Simulation summary

TiN(100) (clean surface), Mo(CO)6 adsorbed on a full inhibitor layer of 3-hexyne (bound by hexyne → C6H9* + ½ H2; 2.8 per nm²), 1.78 nm² supercell; r²SCAN+rVV10 (remark: not checked against measurements; its electronic state is in doubt); non-dissociative adsorption energy (negative if bound): -0.54 eV
amorphous HfO2 with 6.7 OH per nm², methoxo(methyl)bis(methylcyclopentadienyl)hafnium adsorbed on a full inhibitor layer of ethanol (bound by EtOH + OH* → C2H5O* + H2O; 5.9 per nm²), 1.19 nm² cell; r²SCAN+rVV10 (remark: not checked against measurements; one patch of a glass that a learned potential made); non-dissociative adsorption energy (negative if bound): -0.84 eV